DFT results

Ba2IrO3 (Immm) was studied in r2SCAN+D3(BJ), where its density of states within about 0.2 eV of the Fermi level equals 0.266 states/eV per atom.

Within v2-sregTM, the (10-10) facet of GaMg₂ (P-62m) (t_film = 6.7 Å) is found to have a work function of 3.97 eV.

Within DFT-r2SCAN, a neutral missing titanium atom (v_Ti) (next to 8 Ti and 6 W) in WTi (Pmmn) (Ti-rich case, periodic cell with 32 atoms) is found to have a formation energy of 2.63 eV.

The (10-10) facet of GaRhLa (P-62m) (t_film = 12.3 Å) was studied in r2SCAN+SOC (remark: doubtful: it includes the strain energy of another functional's geometry), where its surface energy equals 1.13 J/m².

A neutral iridium-on-magnesium antisite (Ir_Mg) in AlRhIrMg (F-43m) (32-atom cell, chemical potentials of the pure elements) was studied in DFT-PBEsol, where its formation energy equals 1.83 eV.

Substitutional zinc on the cobalt site (Zn_Co) in CoFe₅ (P-3m1) (dopant: Zn, 12.5%) was studied in N12, where its density of states within about 0.4 eV of the Fermi level equals 1.488 states/eV per atom, its spin polarisation near the Fermi level equals -43.32 %, its net spin moment of the cell equals 110.9 μB and its largest spin moment on one atom equals 2.530 μB.

Substitutional arsenic on the germanium site (As_Ge) in PdGeS (Pca2₁) (1 out of 8) was studied in r2SCAN+SOC (remark: doubtful: it includes the strain energy of another functional's geometry), where its substitution energy equals 0.31 eV.

Within WC, the (100) facet of ordered Sb₂Se₀.₅Te₂.₅ (Imm2) (t_film = 4.3 Å) is found to have a work function of 4.09 eV.

The (100) surface of TiVW (P4/nmm) (9.3 Å film) was studied in DFT-HSE06 (remark: doubtful: it includes the strain energy of another functional's geometry), where its surface energy equals 2.60 J/m².

Substitutional vanadium on the iridium site (site 2 of 2) in IrTa (Pmma) (dopant: V, 8.33%) was studied in DFT-r2SCAN, where its density of states within about 0.4 eV of the Fermi level equals 0.709 states/eV per atom.

Within rMS-RPBEl, the (110) facet of Ag₄SbSe₄ (C2/m) (t_film = 14.7 Å) is found to have a work function of 5.10 eV.

NdRh2P2 (P4/nmm) was studied in DFT (LDA), where its calculated band gap equals 0.00 eV.

Substitutional hafnium on the tantalum site (Hf_Ta) in Ru₂TaMg (Fm-3m) (dopant: Hf, 25%) was studied in DFT (LDA) (remark: doubtful: differences from other cells or methods may come from unequal k-meshes, smearings or other settings), where its density of states within about 0.4 eV of the Fermi level equals 0.760 states/eV per atom.

PbGeI₄ (C2/m) was studied in rVV10, where its hole mass (harmonic mean over directions) equals 0.887 m_e.

Within r2SCAN+SOC, Si substituting for Ga (5-fold site) in ScPdGa4 (P21/m) (1 in 16) (remark: doubtful: it includes the strain energy of another functional's geometry) is found to have a substitution energy of 0.41 eV.

Within DFT-PBEsol, the (100) facet of Pt₃Ti₃Ge₂Si (Imm2) (t_film = 6.2 Å) is found to have a work function of 4.31 eV.

The (10-10) facet of AuPd₂Ba (R-3m) (t_film = 6.7 Å) was studied in PET-OMat-S (machine-learned potential), where its surface energy equals 0.90 J/m².

Substitutional niobium on the vanadium site (Nb_V) in spinel VMg₂O₄ (1 out of 4) was studied in vdW-DF2, where its density of states within about 0.4 eV of the Fermi level equals 0.285 states/eV per atom, its spin polarisation near the Fermi level equals 98.74 %, its net spin moment of the cell equals 4 μB and its largest spin moment on one atom equals 1.238 μB.

Within DFT-r2SCAN, Au substituting for Si in akimotoite (MgSiO3) (R-3) (12.5% Au) is found to have a calculated widest gap near the Fermi level of 3.193 eV and a calculated gap between filled and empty levels of 1.007 eV. As measured, undoped MgSiO3 (enstatite, Pbca) has a band gap of 8.8 eV (300 K, normal-incidence specular reflectance).

Substitutional zinc on the silicon site (Zn_Si) in ε-iron monosilicide (P2₁3) (1 out of 16) was studied in sX-LDA (remark: doubtful: the moment doesn't fit the electron count, so bands are partly filled on this k-mesh), where its calculated gap between filled and empty levels equals 0.000 eV, its net spin moment of the cell equals 48.49 μB and its largest spin moment on one atom equals 3.464 μB.

Within DFT-HSE06, Bi₂YLa (R-3m) is found to have a density of states within about 0.4 eV of the Fermi level of 0.107 states/eV per atom.

Substitutional gold on the copper site (Au_Cu) in CuCo₄Zr (F-43m) (1 out of 4) was studied in DFT-r2SCAN, where its lattice constant a equals 6.767 Å, its mean distance from the doped site to its 16 nearest neighbours equals 2.861 Å and its change in volume per atom equals 1.411 %.

Pd₆Sc₃YMg₂ (I4mm) was studied in MACE-MPA-0 (machine-learned potential), where its formation energy equals -0.84 eV per atom.

Within AM05, the (11-20) facet of ZnBa (P6₃/mmc) (t_film = 11.5 Å) (remark: doubtful: it includes the strain energy of another functional's geometry) is found to have a surface energy of 0.72 J/m².

The (110) facet of AuYCaGe (F-43m) (t_film = 7.5 Å) was studied in DFT-PBEsol, where its surface energy equals 0.88 J/m².

The (110) facet of HfTiCN (P4/mmm) (t_film = 8.8 Å) was studied in r2SCAN+rVV10, where its work function equals 3.12 eV.

Substitutional lead on the iron site (Pb_Fe) (site 1 of 2) in β-iron disilicide (1 out of 8) was studied in DFT-r2SCAN, where its substitution energy equals 7.00 eV.

Substitutional titanium on the scandium site (Ti_Sc) in Cr₄TaSc (F-43m) (1 out of 4) was studied in DFT-HSE06, where its density of states within about 0.4 eV of the Fermi level equals 0.379 states/eV per atom.

The (11-20) facet of lithium niobite (R3m) (t_film = 5.8 Å) was studied in MACE-MPA-0 (machine-learned potential), where its surface energy equals 1.50 J/m².

Substitutional silver on the palladium site (Ag_Pd) in AuPdRhZr (Pmmm) (1 out of 8) was studied in DFT-r2SCAN, where its substitution energy equals 1.73 eV.

AlGa₃N₃As (Cm) was studied in DFT (LDA), where its density of states within about 0.4 eV of the Fermi level equals 0.045 states/eV per atom.

Within DFT-r2SCAN, the (11-20) surface of SrPtO3 (R-3) (11.1 Å film) is found to have a surface energy of 1.09 J/m².